First-principles data

Ta-for-Zr substitution in a freestanding 1T-phase ZrS2 monolayer / HSE (remark: such values missed their lab check) / (0/1+) donor level above the valence band: 1.59 eV / (0/1+) donor level below the conduction band: 0.47 eV / ε(+1/0) − E_vac: -5.52 eV
Au adatom defect on a suspended 1T-HfS2 monolayer / HSE (remark: a shallow level, mostly set by the cell's size; depends on the cell's size; such values missed their lab check) / (0/1+) donor level above the valence band: 1.89 eV / (0/1+) donor level below the conduction band: 0.29 eV / ε(+1/0) − E_vac: -5.17 eV
single interstitial Rh atom in a-HfO2, mean over cells' lowest sites / DD-PBE0 on r2SCAN geometries (remark: not checked against measurements; a learned potential made the glass) / (1+/3+) transition level above the valence band: 2.37 eV / (0/1+) donor level above the valence band: 3.94 eV / (1-/0) acceptor level above the valence band: 4.11 eV
ordered Hf0.5Zr0.5O2 (P-1, triclinic), W dopant on a Hf site, an ordered alloy / HSE (remark: spin-orbit coupling matters here, and is left out; less sure for a partly filled d or f shell; a charge may not be stable; the carriers may be the host's own; the host's gap may be too narrow) / (2-/1-) double acceptor level above the valence band: 5.44 eV / (2-/1-) double acceptor level below the conduction band: 0.00 eV
sinoite (Si2ON2), interstitial P / r2SCAN with HSE06 band edges (remark: a lower state may be missing; the host's gap may be too narrow) / (0/1+) donor level above the valence band: 2.51 eV / (0/1+) donor level below the conduction band: 4.10 eV / (1-/0) acceptor level above the valence band: 3.47 eV / (1-/0) acceptor level below the conduction band: 3.14 eV
P on S's site beside a vacancy of S across the layer in free-standing monolayer 2H-WS2 / HSE (remark: such values missed their lab check) / (0/1+) donor level above the valence band: -0.03 eV / (0/1+) donor level below the conduction band: 2.39 eV / ε(+1/0) − E_vac: -6.14 eV / (1-/0) acceptor level above the valence band: 0.98 eV / (1-/0) acceptor level below the conduction band: 1.38 eV / ε(0/-1) − E_vac: -5.13 eV
2H-WSe2 (monolayer, free-standing), defect: V_W / r2SCAN+rVV10 (remark: such values missed their lab check) / (2-/1-) double acceptor level above the valence band: 1.85 eV / (2-/1-) double acceptor level below the conduction band: -0.15 eV / ε(-1/-2) − E_vac: -3.49 eV
S on Ge's site in free-standing monolayer GeS (puckered) / rev-vdW-DF2 (remark: one charge is never the lowest in HSE06 (negative U); an unsure charge correction; such values missed their lab check) / (2-/1-) double acceptor level above the valence band: 1.22 eV / (2-/1-) double acceptor level below the conduction band: 0.43 eV / ε(-1/-2) − E_vac: -3.93 eV
baddeleyite-type HfO2, interstitial H, net spin 1 μB at charge 0 and 0 μB at charge -1 / r²SCAN (remark: one charge is never the lowest (negative U); this method missed its lab check) / (1-/0) acceptor level above the valence band: 1.99 eV / (1-/0) acceptor level below the conduction band: 2.60 eV
α-Si3N4 (P31c), Mn on Si's site, on the 6c site with 4 N neighbours at a mean 1.74 Å / r2SCAN with HSE06 band edges (remark: less sure for a partly filled d or f shell; the host's gap may be too narrow; this method missed its lab check) / (0/1+) donor level above the valence band: 1.42 eV / (0/1+) donor level below the conduction band: 4.71 eV / (1-/0) acceptor level above the valence band: 2.40 eV / (1-/0) acceptor level below the conduction band: 3.73 eV / (2-/1-) double acceptor level above the valence band: 3.71 eV / (2-/1-) double acceptor level below the conduction band: 2.42 eV
intralayer interstitial Pt in free-standing monolayer PtSe2 (1T phase) / rev-vdW-DF2 (remark: the same atoms are lower as another defect; such values missed their lab check) / (0/1+) donor level above the valence band: 0.12 eV / (0/1+) donor level below the conduction band: 1.18 eV / ε(+1/0) − E_vac: -5.74 eV / (1-/0) acceptor level above the valence band: 1.37 eV / (1-/0) acceptor level below the conduction band: -0.07 eV / ε(0/-1) − E_vac: -4.49 eV
zinc-blende Ge0.5Si0.5, Zn dopant on a Si site / HSE (remark: may be too deep) / (1-/0) acceptor level above the valence band: 0.31 eV / (1-/0) acceptor level below the conduction band: 0.79 eV / (2-/1-) double acceptor level above the valence band: 0.59 eV / (2-/1-) double acceptor level below the conduction band: 0.50 eV
diamond cubic Si (Fd-3m, cubic), substitutional Ni, net spin 1 μB at charge -1 and 2 μB at charge -2 / HISS (remark: the spin is unsure; this method missed its lab check) / (2-/1-) double acceptor level above the valence band: 1.12 eV / (2-/1-) double acceptor level below the conduction band: 0.30 eV [experiment: Si (Fd-3m): defect level above the valence band = 0.76 eV (for Ni, acceptor, second of two levels), defect level below the conduction band = 0.07 eV (for Ni, substitutional, double acceptor (-/2-), activation enthalpy, DLTS)]
B adatom on a freestanding 2H-MoS2 monolayer / r2SCAN+rVV10+SOC (remark: the same atoms are lower as another defect; such values missed their lab check) / (0/1+) donor level above the valence band: 0.86 eV / (0/1+) donor level below the conduction band: 0.87 eV / ε(+1/0) − E_vac: -5.26 eV / (1-/0) acceptor level above the valence band: 1.82 eV / (1-/0) acceptor level below the conduction band: -0.09 eV / ε(0/-1) − E_vac: -4.31 eV
theta-Al2O3, complex of interstitial H and a F dopant on an O site, in its lowest form at each charge / r²SCAN (remark: the pair may not be bound; not checked against measurements) / (0/2+) transition level above the valence band: 2.75 eV / ∂(ε(+2/0) − E_VBM)/∂P: 5 meV/GPa / pressure coefficient of EC − ε(+2/0): 40 meV/GPa
4H-SiC, complex of interstitial H and a P dopant on a Si site, on the hexagonal site of Si, net spin 1 μB at charge +1 and 0 μB at charge 0, in a metastable form at charge +1 / HSE (remark: one charge is never the lowest (negative U)) / (0/1+) donor level above the valence band: 0.67 eV / (0/1+) donor level below the conduction band: 2.47 eV
substitutional Cu on the Mo site in freestanding 2H-MoTe2 monolayer / r2SCAN+rVV10+SOC (remark: such values missed their lab check) / (1+/2+) double donor level above the valence band: -0.58 eV / (1+/2+) double donor level below the conduction band: 1.62 eV / ε(+2/+1) − E_vac: -5.53 eV / (0/1+) donor level above the valence band: 0.03 eV / (0/1+) donor level below the conduction band: 1.01 eV / ε(+1/0) − E_vac: -4.91 eV
O_i in a melt-quenched a-InGaZnO4 model, dT/dt = -270 K/ps during the quench, at a site where it rests at charge 0 as a peroxide ion, with O bonded to Zn at 1.91 Å, Zn at 1.98 Å, and O bonded to Ga at 1.91 Å, Zn at 2.16 Å / HSE (remark: a learned potential made the glass; not checked against measurements, and a related check on crystals missed; one site in one model) / (2-/0) transition level above the valence band: 1.58 eV
zinc-blende GaAs (F-43m), Mn on Ga's site, in its lowest form at each charge / r²SCAN / (1-/0) acceptor level above the valence band: 0.10 eV / ∂(ε(0/-1) − E_VBM)/∂P: 8 meV/GPa / pressure coefficient of EC − ε(0/-1): 103 meV/GPa [experiment: GaAs (zincblende, F-43m): defect level above the valence band = 0.1 eV (for Mn, acceptor)]
wurtzite GaN, complex of the Ga vacancy and an As dopant on a N site, net spin 1 μB at charge 0 and 0 μB at charge -1 / r²SCAN (remark: the same atoms are lower as another defect; it has rearranged away from the named sites; one charge is never the lowest (negative U); this method missed its lab check) / (1-/0) acceptor level above the valence band: 2.19 eV / (1-/0) acceptor level below the conduction band: 0.17 eV
zinc-blende InP, Ti dopant on an In site / r2SCAN+rVV10 with HSE06 band edges (remark: less sure for a partly filled d or f shell; this method missed its lab check) / (0/1+) donor level above the valence band: 0.88 eV / (0/1+) donor level below the conduction band: 0.54 eV [experiment: InP (F-43m): defect level below the conduction band = 0.6 eV (for Ti, deep donor, approximate)]
hexagonal BN, interstitial Au / HSE (remark: a lower state may be missing; spin-orbit coupling matters here, and is left out; less sure for a partly filled d or f shell; the host's gap may be too narrow; this method missed its lab check) / (0/1+) donor level above the valence band: 3.40 eV / (0/1+) donor level below the conduction band: 2.12 eV / (1-/0) acceptor level above the valence band: 3.64 eV / (1-/0) acceptor level below the conduction band: 1.87 eV
In-for-Sn substitution in a freestanding 1T-phase SnSe2 monolayer / dielectric-dependent range-separated hybrid r2SCAN (remark: such values missed their lab check) / (1-/1+) transition level above the valence band: 0.97 eV / (1-/1+) transition level below the conduction band: 1.39 eV / ε(+1/-1) − E_vac: -6.08 eV
HfSiO4 (I41/amd), F on O's site / DD-RSH-CAM (remark: this method missed its lab check) / (1-/1+) transition level above the valence band: 6.69 eV / (1-/1+) transition level below the conduction band: 2.17 eV